1. a-Ta3N5, reaction Ta-N + NH3 → Ta-NH2 + H-N of one molecule with one Ta-N bond, one representative bond of length 2.04 Å between the attacked Ta (bound to 6 N) and the departing N (bound to 4 Ta, at 99°, 112° and 127° to the bond): r²SCAN+rVV10 (remark: barely checked against measurements; a learned potential made the glass; other bonds change too; probably about 0.2 eV too low, to judge by coupled cluster on molecules; the search is unsure in glasses with a metal; includes the molecule's move from another atom, where it may react more easily; the attacked bond doesn't fully break) activation energy relative to the molecule's lowest-energy state next to the bond 3.42 eV
2. clean amorphous HfO2 surface, ligand transfer O* + MoF6 → O-MoF5* + F*, which hands F to a top Hf atom (originally bonded to 5 O), A = 1.19 nm² per surface cell: HSE06-D3(BJ)//r²SCAN+rVV10 (remark: not checked against measurements; a barrierless path may exist; a higher saddle may lie on the way; one patch of a glass that a learned potential made; the saddle may be that of another motion) activation energy from the adsorbed state -0.03 eV, energy of the TS referenced to the separated reactants -2.93 eV, energy barrier for the back reaction 0.41 eV, overall energy barrier (largest energy rise from any state to any later state) 0.00 eV
3. amorphous SiO2 with 4.1 OH per nm², reaction (O)2GaMe* + H2O → (O)2Ga(OH)* + CH4 (co-reactant's ligand exchange; following O-H* + GaMe3 → O-GaMe2* + CH4 and then O-H* + O-GaMe2* → (O)2GaMe* + CH4; the grafted Ga is bonded to two O of the surface), 1.45 nm² cell: HSE06-D3(BJ)//r²SCAN+rVV10 with a ωB97M-V cluster correction (remark: r2SCAN+rVV10 missed its lab check on barriers; one patch of a glass that a learned potential made) activation energy from the adsorbed state 1.90 eV, E(TS) − E(separated reactants) 0.88 eV, reverse activation energy relative to the adsorbed products 1.55 eV
4. otherwise H-covered Ge(001)-2×1, reaction BCl2* + H* → BCl* + HCl(g) (elimination from an adsorbed fragment; the group's Cl leaves with the other site's H, and its B atom bonds to that site) at the two atoms of one dimer (Ge-BCl2 and Ge-H), 2.56 nm² cell: rev-vdW-DF2//r²SCAN+rVV10 (remark: not checked against measurements) ΔE‡ 2.22 eV
5. β-Si3N4(0001) with 6.0 NH2 and 6.0 NH per nm², reaction N-Ti(NMe2)3* + N2H4 → N-Ti(NMe2)2(NHNH2)* + HNMe2 (co-reactant's ligand exchange; following N-H* + Ti(NMe2)4 → N-Ti(NMe2)3* + HNMe2; the grafted Ti is bonded to one NH of the surface), 1.50 nm² cell: rev-vdW-DF2//r²SCAN+rVV10 (remark: r2SCAN+rVV10 missed its lab check on barriers) activation energy from the adsorbed state 0.91 eV, E(TS) − E(separated reactants) 0.31 eV, reverse activation energy relative to the adsorbed products 0.26 eV, overall activation energy (maximum energy increase from any state to any later state, including desorption) 0.91 eV
6. Si0.5Ge0.5(100) with each Si–Ge dimer capped by OH at Si and H at Ge, alternating sides along the row, etch step (*GeH)(*Si)2Si(OH) + H2O(g) + H2O(g) → (*GeH)(*Si)Si(OH)2 + *SiH + H2O(g) (H2O breaking the Si-Si back bond, with a second H2O as the proton's relay), Si site with initial bond lengths Si–O 1.66 Å, Si–Si 2.35 and 2.36 Å, Si–Ge 2.47 Å, cleavage of the 2.36 Å bond, 1.22 nm² surface cell: RPBE//r²SCAN+rVV10 (remark: r2SCAN+rVV10 missed its lab check on barriers; one random arrangement of the alloy) activation energy from the adsorbed state 2.10 eV, ΔE‡ measured from the separated reactants 1.53 eV, reverse activation energy relative to the adsorbed products 1.76 eV
7. Si(100)-(2×1), with one H on each dimer atom, reaction Si-H* + Ti(OMe)4 → Si-Ti(OMe)3* + MeOH (ligand exchange on a hydrogen-ended surface), 1.18 nm² cell: r²SCAN+rVV10 (remark: not checked against measurements) activation energy from the adsorbed state 1.21 eV, E(TS) − E(separated reactants) 0.66 eV, reverse activation energy relative to the adsorbed products 0.68 eV, overall activation energy (maximum energy increase from any state to any later state, including desorption) 1.21 eV
8. amorphous AlN, reaction Al-N + H2S → Al-SH + H-N of one molecule with one Al-N bond, at the bond with the lowest transition state found: rev-vdW-DF2 on r²SCAN+rVV10 geometries (remark: barely checked against measurements; a learned potential made the glass; probably about 0.2 eV too low, to judge by coupled cluster on molecules; the search is unsure in glasses with a metal; the molecule may have easier ways to react; the attacked bond doesn't fully break) activation energy relative to the molecule's lowest-energy state next to the bond 0.59 eV